Computed values

[SOGGA] Co2Pt2Cu [Imm2], (1 1 0) face, 4.3 Å thin film: net magnetic moment μ = 0.89 Bohr magnetons per atom
[HISS] MnNi2Zn [Fm-3m], (110) surface, 8.0 Å film: net magnetic moment μ = 1.41 Bohr magnetons per atom
[HSE] GdCuO2, (11-20)-oriented film, thickness: approx. 7 Å, indexing: ordered cell: net magnetic moment μ = 1.75 Bohr magnetons per atom
[LDA] PtCo2Rh3Al6 [Cmmm]: net magnetic moment μ = 0.00 Bohr magnetons per atom
[GGA-PBEsol] Co4NiCu2 [R-3m], (11-20) face, 3.7 Å thin film: net magnetic moment μ = 1.10 Bohr magnetons per atom
[GAM] Rh3Co7 [Amm2]: net magnetic moment μ = 1.54 Bohr magnetons per atom
[GGA-PBEsol] BaYCo4P4 [P4/mmm], (1 0 1) face, 3.5 Å thin film (remark: doubtful): net magnetic moment μ = 0.25 Bohr magnetons per atom
[HSE] VSnS4 [Imma]: net magnetic moment μ = 0.17 Bohr magnetons per atom
[HISS] Nb2MoCo [Fm-3m], (110) surface, 8.8 Å film: net magnetic moment μ = 0.31 Bohr magnetons per atom
[HISS] UNCl (uranium nitride chloride) [P4/nmm], (1 0 0) face, 3.8 Å thin film: net magnetic moment μ = 0.67 Bohr magnetons per atom
[GGA-PBEsol] Mn2PtPd [Pmmm], (1 1 0) face, 6.6 Å thin film (remark: not the ground state): net magnetic moment μ = 2.23 Bohr magnetons per atom
[HSE] CoPt5 [P4/mmm], (1 1 0) face, 7.7 Å thin film: net magnetic moment μ = 0.59 Bohr magnetons per atom
[HISS] Ba2RhNi [R3m], (11-20) face, 4.2 Å thin film: net magnetic moment μ = 0.23 Bohr magnetons per atom
[GGA-PBEsol] PtPdNi2 [R3m]: net magnetic moment μ = 0.50 Bohr magnetons per atom
[r²SCAN] AgCrTe2 [R-3m], (10-10) face, 4.5 Å thin film: net magnetic moment μ = 0.78 Bohr magnetons per atom
[PBEsol+SOC] Ru2IrO6, (0001)-oriented film, approximately 8 Å thick, {111} in cubic notation, with selenium replacing the outermost oxygen: net magnetic moment μ = 0.32 Bohr magnetons per atom